Simulation summary

At the r2SCAN level, Si on C's site near the interface of nitrided SiO2 on the polar faces of 4H-SiC (0.7 Å into the 4H-SiC from interface 1, the Si face, (0001), of 4H-SiC against nitrided SiO2, at a site bonded to 4 Si) (remark: one site in one model; includes a wider rearrangement of the stack; its rebonding leaves an atom further out short of a bond; the same calculation in HSE06 missed its lab check) shows an effective correlation energy U (charge +2) of 0.69 eV.